First-principles data

r²SCAN run on Pd6ZnBi (P4/mmm) finished: mean Bader charge on palladium atoms = -0.22 e, mean Bader charge on zinc atoms = 0.56 e, mean Bader charge on bismuth atoms = 0.73 e
r2SCAN+rVV10 run on orthorhombic AlBa2BiSe5 (Cmc2_1) finished: mean Bader charge on barium atoms = 1.46 e, mean Bader charge on bismuth atoms = 1.16 e, mean Bader charge on aluminum atoms = 2.18 e, mean Bader charge on selenium atoms = -1.25 e
r2SCAN+U run on orthorhombic NiO3Pd (Imm2) finished: mean Bader charge on nickel atoms = 1.37 e, mean Bader charge on palladium atoms = 1.48 e, mean Bader charge on oxygen atoms = -0.95 e
r2SCAN+U run on monoclinic Ag3F8Pu (C2/m) finished: mean Bader charge on silver atoms = 1.01 e, mean Bader charge on plutonium atoms = 2.78 e, mean Bader charge on fluorine atoms = -0.72 e
r²SCAN run on Sr7CaTi8O24 (Pm-3m) finished: mean Bader charge on strontium atoms = 1.63 e, mean Bader charge on calcium atoms = 1.65 e, mean Bader charge on titanium atoms = 2.34 e, mean Bader charge on oxygen atoms = -1.32 e
r²SCAN run on rhombohedral Ca2GaIr3 (R-3m) finished: mean Bader charge on calcium atoms = 1.35 e, mean Bader charge on iridium atoms = -1.01 e, mean Bader charge on gallium atoms = 0.34 e
r²SCAN run on Mg2PdZn2 (C2/c) finished: mean Bader charge on magnesium atoms = 1.55 e, mean Bader charge on palladium atoms = -1.79 e, mean Bader charge on zinc atoms = -0.65 e
r²SCAN run on monoclinic GaMg2Zn (P2_1/m) finished: mean Bader charge on magnesium atoms = 1.51 e, mean Bader charge on zinc atoms = -1.39 e, mean Bader charge on gallium atoms = -1.64 e
r²SCAN run on CoGe (Pnma) finished: mean Bader charge on cobalt atoms = -0.05 e, mean Bader charge on germanium atoms = 0.05 e
r²SCAN run on monoclinic Ga3La2Ni2 (C2/m) finished: mean Bader charge on lanthanum atoms = 1.22 e, mean Bader charge on nickel atoms = -0.73 e, mean Bader charge on gallium atoms = -0.33 e
r2SCAN+rVV10 run on orthorhombic Bi4LaY3 (Cmmm) finished: mean Bader charge on lanthanum atoms = 1.53 e, mean Bader charge on yttrium atoms = 1.71 e, mean Bader charge on bismuth atoms = -1.66 e
r²SCAN run on tetragonal FeIr4Si3Y2 (P-4m2) finished: mean Bader charge on yttrium atoms = 1.82 e, mean Bader charge on iron atoms = 0.50 e, mean Bader charge on iridium atoms = -1.85 e, mean Bader charge on silicon atoms = 1.08 e
r²SCAN run on PbWO3(SeO3) (P-1) finished: mean Bader charge on lead atoms = 1.55 e, mean Bader charge on tungsten atoms = 3.08 e, mean Bader charge on selenium atoms = 2.10 e, mean Bader charge on oxygen atoms = -1.12 e
r²SCAN run on La3As2O7Cl (P42/mnm) finished: mean Bader charge on lanthanum atoms = 2.21 e, mean Bader charge on arsenic atoms = 1.72 e, mean Bader charge on oxygen atoms = -1.33 e, mean Bader charge on chlorine atoms = -0.79 e
r2SCAN+rVV10 run on C4H5BK2O7 (P212121) finished: mean Bader charge on potassium atoms = 0.89 e, mean Bader charge on hydrogen atoms = 0.42 e, mean Bader charge on boron atoms = 2.42 e, mean Bader charge on carbon atoms = 0.83 e, mean Bader charge on oxygen atoms = -1.37 e
r²SCAN run on orthorhombic Co2Si7Y3 (Amm2) finished: mean Bader charge on yttrium atoms = 1.63 e, mean Bader charge on cobalt atoms = -1.10 e, mean Bader charge on silicon atoms = -0.39 e
r2SCAN+rVV10 run on trigonal ordered W0.5Mo0.5Se2 (P-3m1) finished: mean Bader charge on tungsten atoms = 1.17 e, mean Bader charge on molybdenum atoms = 1.06 e, mean Bader charge on selenium atoms = -0.56 e
r²SCAN run on orthorhombic AuOZr3 (Cmcm) finished: mean Bader charge on zirconium atoms = 1.26 e, mean Bader charge on gold atoms = -2.27 e, mean Bader charge on oxygen atoms = -1.52 e
r²SCAN run on monoclinic CrP2S7Tl (C2) finished: mean Bader charge on thallium atoms = 0.75 e, mean Bader charge on chromium atoms = 1.42 e, mean Bader charge on phosphorus atoms = 1.61 e, mean Bader charge on sulfur atoms = -0.77 e
r2SCAN+rVV10 run on triclinic C32H18F4 (P-1) finished: mean Bader charge on carbon atoms = 0.05 e, mean Bader charge on hydrogen atoms = 0.06 e, mean Bader charge on fluorine atoms = -0.68 e
r²SCAN run on La2PtCu4Ge3 (P-4m2) finished: mean Bader charge on lanthanum atoms = 1.59 e, mean Bader charge on platinum atoms = -0.96 e, mean Bader charge on copper atoms = -0.18 e, mean Bader charge on germanium atoms = -0.50 e
r²SCAN run on Ca6RuN5 (Cmcm) finished: mean Bader charge on calcium atoms = 1.42 e, mean Bader charge on ruthenium atoms = 0.39 e, mean Bader charge on nitrogen atoms = -1.78 e
r²SCAN run on orthorhombic AgAu5La6 (Immm) finished: mean Bader charge on lanthanum atoms = 1.47 e, mean Bader charge on silver atoms = -1.05 e, mean Bader charge on gold atoms = -1.55 e
r2SCAN+U run on trigonal CaCrNpO6 (P-31c) finished: mean Bader charge on calcium atoms = 1.67 e, mean Bader charge on chromium atoms = 1.88 e, mean Bader charge on neptunium atoms = 2.91 e, mean Bader charge on oxygen atoms = -1.08 e
r²SCAN run on monoclinic Hf2N6Sc3Y (C2/m) finished: mean Bader charge on yttrium atoms = 1.85 e, mean Bader charge on scandium atoms = 1.81 e, mean Bader charge on hafnium atoms = 2.21 e, mean Bader charge on nitrogen atoms = -1.95 e
r2SCAN+rVV10 run on C24H22N2O22V2 (P-1) finished: mean Bader charge on nitrogen atoms = -1.35 e, mean Bader charge on hydrogen atoms = 0.45 e, mean Bader charge on vanadium atoms = 1.98 e, mean Bader charge on carbon atoms = 0.67 e, mean Bader charge on oxygen atoms = -1.24 e
r²SCAN run on tetragonal Rh2Sn2Sr (I4/mmm) finished: mean Bader charge on strontium atoms = 1.42 e, mean Bader charge on rhodium atoms = -0.75 e, mean Bader charge on tin atoms = 0.04 e
r2SCAN+rVV10 run on monoclinic Br16Pb5Sn3 (Cm) finished: mean Bader charge on lead atoms = 1.20 e, mean Bader charge on tin atoms = 1.19 e, mean Bader charge on bromine atoms = -0.60 e
r2SCAN+rVV10 run on tetragonal Bi4Br2O9Te2 (P4mm) finished: mean Bader charge on bismuth atoms = 1.96 e, mean Bader charge on tellurium atoms = 2.36 e, mean Bader charge on bromine atoms = -0.69 e, mean Bader charge on oxygen atoms = -1.24 e
r2SCAN+U+rVV10 run on monoclinic CdCl5MnNa (C2/c) finished: mean Bader charge on sodium atoms = 0.91 e, mean Bader charge on cadmium atoms = 1.24 e, mean Bader charge on manganese atoms = 1.42 e, mean Bader charge on chlorine atoms = -0.71 e
r²SCAN run on tetragonal CuMnZn4 (P4/mmm) finished: mean Bader charge on manganese atoms = 0.44 e, mean Bader charge on copper atoms = -0.17 e, mean Bader charge on zinc atoms = -0.07 e
r²SCAN run on Ag2SnSb (C2/m) finished: mean Bader charge on silver atoms = -0.09 e, mean Bader charge on tin atoms = 0.29 e, mean Bader charge on antimony atoms = -0.10 e